DFT results

According to DFT (r2SCAN), Hf3ZrB4 (Pmm2) has a calculated band-gap energy of 0.0 eV. At the hybrid DFT (HSE06) level, HfSi2O3N2 (Pbam, #55) shows a calculated band-gap energy of 3.2 eV. According to hybrid DFT (HSE06), IrPTe (Pca21, #29) has a calculated band-gap energy of 1.4 eV. At the DFT (r2SCAN) level, Tl2Si2O5 (R32, #155) shows a calculated band-gap energy of 3.4 eV. At the hybrid DFT (HSE06) level, Mn2GaCr3Se8 (R-3m, #166) shows a calculated band-gap energy of 1.1 eV. According to hybrid DFT (HSE06), Sr2Ti3O8 (Cmm2) has a calculated band-gap energy of 3.2 eV. At the G0W0 with spin-orbit coupling level, In2Te3Se2 (C2/m, #12) shows a calculated band-gap energy of 1.7 eV. According to DD-r2SCANH with spin-orbit coupling, CuZn2GaS4 (I-42m, #121) has a calculated band-gap energy of 2.9 eV. At the DFT (r2SCAN) level, Ba2LaAuO6 (C2/m) shows a calculated band-gap energy of 2.2 eV. According to DFT (PBEsol), Zn(OH)Cl (Pna21, #33) has a calculated band-gap energy of 3.4 eV. According to hybrid DFT (HSE06), BaCu2SnTe2Se2 (P3121) has a calculated band-gap energy of 1.2 eV. At the hybrid DFT (HSE06) level, o-MgB12C2 shows a calculated band-gap energy of 2.9 eV. In experiments on CsDyCdSe3 (Cmcm), the band gap is 2.51 eV (single crystal, (001) face). According to hybrid DFT (HSE06), CsDyCdSe3 (Cmcm, #63) (remark: 4f levels left out) has a calculated band-gap energy of 3.1 eV. According to hybrid DFT (HSE06), Li2MgHfNb2W3O18 (P3, #143) has a calculated band-gap energy of 4.6 eV. At the DFT (r2SCAN) level, Ti4TaN4 (I4/m, #87) shows a calculated band-gap energy of 0.0 eV. At the hybrid DFT (HSE06) level, NaMg6InS8 (Fm-3m) shows a calculated band-gap energy of 3.2 eV.